Compound & Space group & System & Functional & VBM depth below vacuum [eV] \\
\hline
monoclinic SeTe$_{8}$ & C2 & (100) surface plane, t$_{film}$ = 3.7 Å & HSE06@PBE & 5.34 \\